Simulation summary

| Formula | Space group | Method | Formation energy from the elements [eV per atom] |
|---|---|---|---|
| SnSi9 | I-4 | PET-OMAD-S (machine-learned potential) | 0.04 |
| TiPd3Si8 | Pm-3m | hybrid DFT (HSE06) | -0.14 |